First-principles data

r2SCAN meta-GGA predicts that TiMoTc2 [Fm-3m] has a phonon-limited resistivity at 300 K along the best direction in r2SCAN of 10.80 μΩ cm, a ratio of the highest to the lowest resistivity by direction in r2SCAN of 1.00, a phonon-limited resistivity at 77 K by Ziman's formula of 1.06 μΩ cm, a rise of the phonon-limited resistivity with temperature at 300 K in r2SCAN of 0.389 % per K, a Drude lifetime of the electrons at 300 K in r2SCAN of 24.8 fs and a plasma energy in r2SCAN of 4.28 eV.

r2SCAN meta-GGA predicts that CaB4 [P4/mbm] has a phonon-limited resistivity at 300 K along the best direction in r2SCAN of 22.59 μΩ cm, a ratio of the highest to the lowest resistivity by direction in r2SCAN of 1.22, a phonon-limited resistivity at 77 K by Ziman's formula of 1.79 μΩ cm, a rise of the phonon-limited resistivity with temperature at 300 K in r2SCAN of 0.523 % per K, a Drude lifetime of the electrons at 300 K in r2SCAN of 25.0 fs and a plasma energy in r2SCAN of 2.77 eV.

r2SCAN meta-GGA predicts that orthorhombic Y3GeSe2 [Immm] has a phonon-limited resistivity at 300 K along the best direction in r2SCAN of 17.96 μΩ cm, a ratio of the highest to the lowest resistivity by direction in r2SCAN of 1.23, a phonon-limited resistivity at 77 K by Ziman's formula in r2SCAN of 3.01 μΩ cm, a rise of the phonon-limited resistivity with temperature at 300 K in r2SCAN of 0.362 % per K, a Drude lifetime of the electrons at 300 K of 15.0 fs and a plasma energy in r2SCAN of 4.04 eV.

r2SCAN meta-GGA predicts that tetragonal Dy2InGe2 [P4/mbm] has a phonon-limited resistivity at 300 K along the best direction in r2SCAN of 40.00 μΩ cm, a ratio of the highest to the lowest resistivity by direction in r2SCAN of 1.54, a phonon-limited resistivity at 77 K by Ziman's formula in r2SCAN of 10.10 μΩ cm, a rise of the phonon-limited resistivity with temperature at 300 K in r2SCAN of 0.349 % per K, a Drude lifetime of the electrons at 300 K of 6.9 fs and a plasma energy in r2SCAN of 3.68 eV.

r2SCAN meta-GGA predicts that rhombohedral Hf3Be4C5 [R-3m] has a phonon-limited resistivity at 300 K along the best direction in r2SCAN of 11.80 μΩ cm, a ratio of the highest to the lowest resistivity by direction in r2SCAN of 2.64, a phonon-limited resistivity at 77 K by Ziman's formula in r2SCAN of 0.96 μΩ cm, a rise of the phonon-limited resistivity with temperature at 300 K of 0.537 % per K, a Drude lifetime of the electrons at 300 K in r2SCAN of 27.9 fs and a plasma energy in r2SCAN of 3.43 eV.

r2SCAN meta-GGA gives In3GeO6 [R-3] a phonon-limited resistivity at 300 K along the best direction in r2SCAN of 21.66 μΩ cm, a ratio of the highest to the lowest resistivity by direction in r2SCAN of 1.08, a phonon-limited resistivity at 77 K by Ziman's formula of 1.56 μΩ cm, a rise of the phonon-limited resistivity with temperature at 300 K in r2SCAN of 0.462 % per K, a Drude lifetime of the electrons at 300 K in r2SCAN of 17.6 fs and a plasma energy in r2SCAN of 3.54 eV.

r2SCAN meta-GGA predicts that hexagonal TiNbAlB6 [P-6m2] has a phonon-limited resistivity at 300 K along the best direction in r2SCAN of 12.20 μΩ cm, a ratio of the highest to the lowest resistivity by direction in r2SCAN of 2.07, a phonon-limited resistivity at 77 K by Ziman's formula of 0.77 μΩ cm, a rise of the phonon-limited resistivity with temperature at 300 K in r2SCAN of 0.492 % per K, a Drude lifetime of the electrons at 300 K in r2SCAN of 19.2 fs and a plasma energy in r2SCAN of 4.15 eV.

r2SCAN meta-GGA predicts that orthorhombic Ti3BeB4C [Amm2] has a phonon-limited resistivity at 300 K along the best direction in r2SCAN of 10.25 μΩ cm, a ratio of the highest to the lowest resistivity by direction in r2SCAN of 1.43, a phonon-limited resistivity at 77 K by Ziman's formula in r2SCAN of 0.38 μΩ cm, a rise of the phonon-limited resistivity with temperature at 300 K of 0.525 % per K, a Drude lifetime of the electrons at 300 K in r2SCAN of 46.8 fs and a plasma energy in r2SCAN of 3.00 eV.

r2SCAN meta-GGA gives cubic NaCaAg4 [F-43m] a phonon-limited resistivity at 300 K along the best direction in r2SCAN of 9.65 μΩ cm, a ratio of the highest to the lowest resistivity by direction in r2SCAN of 1.00, a phonon-limited resistivity at 77 K by Ziman's formula in r2SCAN of 1.99 μΩ cm, a rise of the phonon-limited resistivity with temperature at 300 K in r2SCAN of 0.345 % per K, a Drude lifetime of the electrons at 300 K in r2SCAN of 17.4 fs and a plasma energy in r2SCAN of 5.39 eV.

r2SCAN meta-GGA gives hexagonal MgNi3B2 [P6222] a phonon-limited resistivity at 300 K along the best direction in r2SCAN of 22.71 μΩ cm, a ratio of the highest to the lowest resistivity by direction in r2SCAN of 1.95, a phonon-limited resistivity at 77 K by Ziman's formula in r2SCAN of 3.32 μΩ cm, a rise of the phonon-limited resistivity with temperature at 300 K of 0.434 % per K, a Drude lifetime of the electrons at 300 K in r2SCAN of 48.0 fs and a plasma energy in r2SCAN of 1.74 eV.

r2SCAN meta-GGA gives tetragonal HfTe [P4/nmm] a phonon-limited resistivity at 300 K along the best direction in r2SCAN of 71.20 μΩ cm, a ratio of the highest to the lowest resistivity by direction in r2SCAN of 2.07, a phonon-limited resistivity at 77 K by Ziman's formula in r2SCAN of 17.46 μΩ cm, a rise of the phonon-limited resistivity with temperature at 300 K in r2SCAN of 0.346 % per K, a Drude lifetime of the electrons at 300 K in r2SCAN of 8.9 fs and a plasma energy in r2SCAN of 2.53 eV.

r2SCAN meta-GGA gives hexagonal LuHf3Be4Ge4 [P-6m2] a phonon-limited resistivity at 300 K along the best direction in r2SCAN of 14.91 μΩ cm, a ratio of the highest to the lowest resistivity by direction in r2SCAN of 1.23, a phonon-limited resistivity at 77 K by Ziman's formula in r2SCAN of 2.15 μΩ cm, a rise of the phonon-limited resistivity with temperature at 300 K in r2SCAN of 0.390 % per K, a Drude lifetime of the electrons at 300 K in r2SCAN of 19.7 fs and a plasma energy in r2SCAN of 3.95 eV.

r2SCAN meta-GGA gives orthorhombic MgAgAl [Cmcm] a phonon-limited resistivity at 300 K along the best direction in r2SCAN of 13.79 μΩ cm, a ratio of the highest to the lowest resistivity by direction in r2SCAN of 1.18, a phonon-limited resistivity at 77 K by Ziman's formula in r2SCAN of 2.27 μΩ cm, a rise of the phonon-limited resistivity with temperature at 300 K of 0.369 % per K, a Drude lifetime of the electrons at 300 K in r2SCAN of 15.8 fs and a plasma energy in r2SCAN of 4.56 eV.

r2SCAN meta-GGA predicts that hexagonal ordered Mg0.625Hg0.375 [P63/mcm] has a phonon-limited resistivity at 300 K along the best direction in r2SCAN of 12.48 μΩ cm, a ratio of the highest to the lowest resistivity by direction in r2SCAN of 1.16, a phonon-limited resistivity at 77 K by Ziman's formula in r2SCAN of 2.68 μΩ cm, a rise of the phonon-limited resistivity with temperature at 300 K in r2SCAN of 0.351 % per K, a Drude lifetime of the electrons at 300 K in r2SCAN of 12.3 fs and a plasma energy in r2SCAN of 5.37 eV.

r2SCAN meta-GGA predicts that tetragonal DyMg2Rh3 [P4/mmm] has a phonon-limited resistivity at 300 K along the best direction in r2SCAN of 4.61 μΩ cm, a ratio of the highest to the lowest resistivity by direction in r2SCAN of 1.25, a phonon-limited resistivity at 77 K by Ziman's formula of 0.95 μΩ cm, a rise of the phonon-limited resistivity with temperature at 300 K in r2SCAN of 0.355 % per K, a Drude lifetime of the electrons at 300 K in r2SCAN of 28.3 fs and a plasma energy in r2SCAN of 5.70 eV.

r2SCAN meta-GGA predicts that tetragonal LiNiGe [P4/nmm] has a phonon-limited resistivity at 300 K along the best direction in r2SCAN of 13.59 μΩ cm, a ratio of the highest to the lowest resistivity by direction in r2SCAN of 13.11, a phonon-limited resistivity at 77 K by Ziman's formula in r2SCAN of 3.44 μΩ cm, a rise of the phonon-limited resistivity with temperature at 300 K in r2SCAN of 0.359 % per K, a Drude lifetime of the electrons at 300 K in r2SCAN of 9.5 fs and a plasma energy in r2SCAN of 5.13 eV.

r2SCAN meta-GGA gives orthorhombic ScTi2VB8 [Fmmm] a phonon-limited resistivity at 300 K along the best direction in r2SCAN of 9.38 μΩ cm, a ratio of the highest to the lowest resistivity by direction in r2SCAN of 1.16, a phonon-limited resistivity at 77 K by Ziman's formula in r2SCAN of 0.38 μΩ cm, a rise of the phonon-limited resistivity with temperature at 300 K in r2SCAN of 0.516 % per K, a Drude lifetime of the electrons at 300 K in r2SCAN of 42.5 fs and a plasma energy in r2SCAN of 3.35 eV.

r2SCAN meta-GGA gives orthorhombic LuNi2Cu2Al [Cmmm] a phonon-limited resistivity at 300 K along the best direction in r2SCAN of 7.52 μΩ cm, a ratio of the highest to the lowest resistivity by direction in r2SCAN of 1.76, a phonon-limited resistivity at 77 K by Ziman's formula in r2SCAN of 1.60 μΩ cm, a rise of the phonon-limited resistivity with temperature at 300 K in r2SCAN of 0.365 % per K, a Drude lifetime of the electrons at 300 K in r2SCAN of 16.4 fs and a plasma energy in r2SCAN of 5.40 eV.

r2SCAN meta-GGA gives rhombohedral Sc6ZrN7 [R-3] a phonon-limited resistivity at 300 K along the best direction in r2SCAN of 12.17 μΩ cm, a ratio of the highest to the lowest resistivity by direction in r2SCAN of 1.10, a phonon-limited resistivity at 77 K by Ziman's formula in r2SCAN of 0.33 μΩ cm, a rise of the phonon-limited resistivity with temperature at 300 K of 0.549 % per K, a Drude lifetime of the electrons at 300 K in r2SCAN of 24.8 fs and a plasma energy in r2SCAN of 3.97 eV.

r2SCAN meta-GGA predicts that cubic TiVTc2 [Fm-3m] has a phonon-limited resistivity at 300 K along the best direction in r2SCAN of 9.04 μΩ cm, a ratio of the highest to the lowest resistivity by direction in r2SCAN of 1.00, a phonon-limited resistivity at 77 K by Ziman's formula in r2SCAN of 0.87 μΩ cm, a rise of the phonon-limited resistivity with temperature at 300 K in r2SCAN of 0.390 % per K, a Drude lifetime of the electrons at 300 K in r2SCAN of 11.6 fs and a plasma energy in r2SCAN of 6.83 eV.

r2SCAN meta-GGA gives tetragonal NiAl9 [P4/mmm] a phonon-limited resistivity at 300 K along the best direction in r2SCAN of 4.38 μΩ cm, a ratio of the highest to the lowest resistivity by direction in r2SCAN of 2.24, a phonon-limited resistivity at 77 K by Ziman's formula in r2SCAN of 0.54 μΩ cm, a rise of the phonon-limited resistivity with temperature at 300 K in r2SCAN of 0.397 % per K, a Drude lifetime of the electrons at 300 K in r2SCAN of 13.4 fs and a plasma energy in r2SCAN of 8.24 eV.

r2SCAN meta-GGA predicts that trigonal ScHf3Be4Ge4 [P-3m1] has a phonon-limited resistivity at 300 K along the best direction in r2SCAN of 16.56 μΩ cm, a ratio of the highest to the lowest resistivity by direction in r2SCAN of 1.37, a phonon-limited resistivity at 77 K by Ziman's formula in r2SCAN of 2.27 μΩ cm, a rise of the phonon-limited resistivity with temperature at 300 K in r2SCAN of 0.398 % per K, a Drude lifetime of the electrons at 300 K in r2SCAN of 19.4 fs and a plasma energy in r2SCAN of 3.72 eV.

r2SCAN meta-GGA predicts that ScB4 [P4/mbm] has a phonon-limited resistivity at 300 K along the best direction in r2SCAN of 22.75 μΩ cm.

r2SCAN meta-GGA gives CaNiBN [P4/nmm] a phonon-limited resistivity at 300 K along the best direction in r2SCAN of 32.78 μΩ cm, a ratio of the highest to the lowest resistivity by direction in r2SCAN of 13.95, a phonon-limited resistivity at 77 K by Ziman's formula in r2SCAN of 3.37 μΩ cm, a rise of the phonon-limited resistivity with temperature at 300 K in r2SCAN of 0.467 % per K, a Drude lifetime of the electrons at 300 K in r2SCAN of 17.8 fs and a plasma energy in r2SCAN of 2.41 eV.